Task: estimate the r2SCAN result for ruthenium (P6_3/mmc) (relaxed [2-1-10] tensile loading at a fixed hydrostatic pressure of 4 GPa, with the pressurized crystal as the stress and strain reference).
Answer: transverse strain along [0001] at 13.8% tensile strain -3.3 % and transverse strain along [0001] at 15% tensile strain -3.8 %

Task: estimate the ωB97M-V//ωB97X-D3(BJ) result for the splitting of Ru(CO)2(PH3)⁺ in vacuum into neutral Ru(CO)(PH3) and the CO cation (remark: not checked against measurements; unsure, as CCSD(T) disagrees; a ground state's spin is unsure).
Answer: 0 K dissociation energy 9.29 eV

Task: estimate the ωB97X-D3(BJ) result for gaseous 2-C5F8⁻ (doublet, anion of: octafluoro-2-pentyne).
Answer: zero-point energy E_ZP 1.346 eV

Q: What does r2SCAN give for B20 CoSi(001)/TiN(111) CSL heterointerface (Ti-terminated TiN) with interstitial H (1 solute per 1.15 nm², 6:15 surface unit cell match, twist angle 0°, TiN strain 1.5% and -2.4%) (remark: not checked against measurements; an idealized interface, with no sites tried inside the TiN; the host has moments that may be an artifact; the interface was relaxed in a higher electronic state; the conductor would break within itself first)?
A: The free-surface segregation energy from an interstitial site in bulk CoSi (negative if bound), solute on the CoSi fracture surface is -1.29 eV.

Q: What does DD-PBE0 on r2SCAN+rVV10 geometries give for rutile TiO2 with 2 La for Ti and 2 F for O in 8 formula units (lowest arrangement found, stress-free, space group P1) (remark: not checked against measurements; the rutile cell is partly reconstructed)?
A: The computed bandgap is 4.6 eV.

Q: What does r2SCAN+rVV10 give for the reaction O-Ta(NMe2)4* + H2O → O-Ta(NMe2)3(OH)* + HNMe2 (co-reactant's ligand exchange; following O-H* + Ta(NMe2)5 → O-Ta(NMe2)4* + HNMe2; the grafted Ta is bonded to one O of the surface) on hydroxylated (101) surface of α-cristobalite SiO2, 4.9 OH nm⁻², all single silanols (surface cell area 1.63 nm²) (remark: this method missed its lab check on barriers)?
A: The barrier height referenced to the adsorbed state is 0.30 eV, the apparent activation energy (TS relative to the separated reactants) is -0.40 eV, the reverse barrier from the adsorbed products is 1.05 eV and the E_a,overall incl. desorption (largest energy increase from any state to a later one) is 1.02 eV.

Task: estimate the a mean-field microkinetic model on rev-vdW-DF2 (worse than guessing on published processes) result for Mo deposition on an Mo(110) substrate by thermal ALD with sequential exposures to MoBr4 and then (CH3)2NNH2 (doses: 10 Pa for 2 s then 100 Pa for 10 s, with 5 s purges) (remark: this model missed its lab check; no growth of Mo; that may be false, as this functional puts deposition too far uphill).
Answer: net Mo deposition per ALD cycle at 200 °C 0.00 atoms/nm²

Q: What does r2SCAN-D4//ωB97X-D3(BJ) give for the gas-phase ion-pair formation e⁻ + MoMe(CO) → Mo(CO)⁺ + CH3⁻ + e⁻ (remark: not checked against measurements)?
A: The thermochemical reaction threshold ΔE(0 K) is 9.18 eV.